compound	case	theory	remark	relative contribution of the named vibration to the band [%]
otherwise H-passivated (110) surface of Si	band of the Si-C stretch of CH3 bonded to Si (mixed with the wag of SiH2 bonded to C and Si; one mode per cell) at the reacting site before the step SiH2CH3* → SiH* + CH4(g) (at two bonded surface atoms (Si-SiH2CH3 and Si-H)), cell area 1.3 nm²	r2SCAN+rVV10	-	75
hydroxylated α-Al2O3(0001), with 15.3 bridging OH per nm²	band of the rock of CH3 bonded to Si (the highest in wavenumber of 3 such; one mode per cell) at the reacting site after the step O-H* + O-SiMe2(NMe2)* → (O)2SiMe2* + HNMe2 (earlier: SiMe2(NMe2)2 binds at O-H and loses NMe2 as HNMe2), 1.4 nm² cell	r2SCAN+rVV10	the product may have lower forms	65
(101) surface of α-cristobalite SiO2 with 4.9 Q³ silanols/nm²	band of the Hf-O stretch of OH bonded to Hf (mixed with the bend of OH bonded to Hf; the higher in wavenumber of 2 such; one mode per cell) at the reacting site before the step Hf-O-H* + HfCl4 → Hf-O-HfCl3* + HCl (earlier: HfCl4 binds at O-H and loses Cl as HCl, then H2O replaces the grafted group's Cl with OH, releasing HCl (three times)), cell area 1.6 nm²	r2SCAN+rVV10	less sure, as it couples to atoms that were held	51
monoclinic HfO2(001) surface after amination, with 3.8 bridging NH2 per nm² and 3.8 bridging OH per nm²	band of the wag of NH2 bonded to two Hf (mixed with the Mo-O stretch of O bonded to Hf and Mo; one mode per cell) at the reacting site after the step N-H* + MoO2Cl2 → N-MoO2Cl* + HCl, cell area 1.1 nm²	r2SCAN+rVV10	the product may have lower forms	42